| Compound | Case | Functional | Remark | Relative shift in the optical (conductivity) effective mass caused by the spin–orbit interaction (undoped host, rigid-band model, matched electron concentration) [%] |
|---|---|---|---|---|
| InN (P63mc) with C on 2.78% of the In sites (8.9×10²⁰ cm⁻³) | periodic array of neutral dopants, at the undoped r2SCAN lattice, site symmetry m | DFT (r2SCAN) | the same calculation in HSE06 missed its lab check | 0.0 |
| In2O3:Ge (Ia-3, [Ge] = 4.8×10²⁰ cm⁻³, 1.56% of In sites) | q = 0 dopants repeated periodically, site bonded to 6 O, r2SCAN lattice constants of the undoped host, site point group -3 | DFT (r2SCAN) | the same calculation in HSE06 missed its lab check; another form is close in energy, and other methods may prefer it | 0.0 |